First-principles data

DFT (r2SCAN) predicts that Na2Sc2PaS6 (space group C2/m) has a Pa-projected spin moment magnitude from a calculation with spin-orbit coupling of 0.78 Bohr magnetons and a net μ_spin (SOC) of 0.93 μB per formula unit.

r²SCAN+U+rVV10 gives NaTlFe2Cl8 (space group C2/m) a Fe-projected spin moment magnitude from a calculation with spin-orbit coupling of 3.89 Bohr magnetons and a Cl-projected spin moment magnitude from a calculation with spin-orbit coupling of 0.14 Bohr magnetons.